Calculated properties

Within DD-PBE0 on HSE06 geometries, the V(N)–Mg(B) complex in h-boron nitride (at the measured lattice, charge +1, spin 1/2, about Cs symmetry, nucleus: B with 3 N at 1.42 to 1.44 Å, 1.42 Å from the atom with the most spin, mean of 2 alike) is found to have an isotropic ¹¹B hyperfine coupling a of -11.5 MHz, an axial ¹¹B hyperfine coupling b (A∥ = a + 2b) of 2.51 MHz, a quadrupole coupling eQVzz/h of ¹¹B of 3.80 MHz and a net spin on the atom (in its Voronoi cell) of 0.000 electrons.